formula & space group & case & measured & functional & remark & CBM effective mass [m_e] \\
\hline
PuNaCO₅ & P6₃/mmc, #194 & (112̄0) in-plane biaxial strain of +2.4% & - & PBEsol & doubtful & 4.81 \\
Ga₂Se₂Te & I4₁md, #109 & (100) in-plane biaxial strain of +1% & - & HSE06 & - & 0.19 \\
AlY₃O₆ & R3, #146 & under 6 GPa pressure & - & r2SCAN & - & 0.69 \\
Bi₂Sb₂Se₃Te₃ & P2/m, #10 & - & - & HSE06+D3(BJ) & doubtful: the gap is so narrow that the bands may be inverted & 0.13 \\
Pb2TiSiO6 & P4/mmm & - & - & r2SCAN & doubtful & 0.66 \\
cesium bromodichloride & P6₃/mmc, #194 & (0001) in-plane biaxial strain of +3% & - & GLLB-SC & - & 2.47 \\
Cu₄KRbCl₄I₂ & Pm, #6 & (100) in-plane biaxial strain of +3% & - & r2SCAN & - & 0.40 \\
AcLi₂NaP₂ & P3̄m1, #164 & - & - & PBEsol & - & 0.41 \\
Cs₂SH₂Br₄ & I4/mmm, #139 & - & - & TASK & - & 1.03 \\
ScBN₂ & Pmma, #51 & - & - & LDA & doubtful: the gap is so narrow that the bands may be inverted & 0.30 \\
AgRb₄I₅ & Immm, #71 & - & - & PBEsol & - & 0.36 \\
wurtzite magnesium telluride & P6₃mc, #186 & [11̄00]–[112̄0] shear strain: +1.8% & - & r²SCAN+rVV10 & - & 0.19 \\
AgNCO & P2₁/m, #11 & under 4.5 GPa pressure & - & r²SCAN+D3(BJ) & - & 1.45 \\
Mg₄KPAs₂ & P4/mmm, #123 & under 3 GPa pressure & - & GLLB-SC & - & 0.35 \\
C₁₀H₁₈ & P2₁/c, #14 & under 0.5 GPa pressure & - & r²SCAN+D3(BJ) & - & 1.59 \\
FrK2NbO4 & I-42m & +3% shear strain between [110] and [001] & - & r2SCAN & - & 0.52 \\
AgCNSe & Pnnm & +2.4% biaxial strain in the (010) plane, other dimensions held & - & r2SCAN & - & 0.48 \\
PbMn2Cl6 & P-31m & +1% uniaxial strain along [0001] & - & r2SCAN & doubtful & 1.19 \\
Mn₂Ag₂NiO₆ & R3, #146 & under 2 GPa pressure & - & r2SCAN & - & 1.18 \\
C₄H₅BrN₂O & P1̄, #2 & under 3 GPa pressure & - & optB88-vdW & doubtful & 2.39 \\
PdK₂F₃Cl & Amm2, #38 & - & - & TASK & doubtful & 2.41 \\
B2 strontium monoxide & - & under 20 GPa pressure & SrO (Fm-3m) at ambient pressure: electron mass = 0.77 m_e (polaron, Hall mobility) & TASK & - & 0.48 \\
Ge₄STe₃ & R3m, #160 & - & - & PBEsol & doubtful: the gap is so narrow that the bands may be inverted & 0.13 \\
InAsS₄ & I4̄, #82 & - & - & HISS+SOC & - & 0.82 \\
InCs₂H₄F & P4/mmm, #123 & - & - & PBEsol & - & 0.46 \\
calcium thioaluminate & I4/m, #87 & - & - & r2SCAN & - & 0.38 \\
AlNaSiS₄ & I4̄, #82 & at the lattice parameters of AgAlSiS₄ & - & HSE06 & doubtful & 0.77 \\
SnMgAg₂STe₃ & Cc, #9 & - & - & mBJ & - & 0.25 \\
Cs2PdTe2 & Immm & - & - & PBEsol & - & 0.61 \\
C₆H₈B₂O₄ & P1̄, #2 & (010) in-plane biaxial strain of -1.2% & - & rVV10 & - & 1.68 \\
Al₂PSb & I4̄2d, #122 & - & - & HSE06 & - & 0.32 \\
SbSe₂ & C2/m, #12 & at the lattice parameters of AsSe₂ & - & LDA & doubtful: the gap is so narrow that the bands may be inverted & 0.22 \\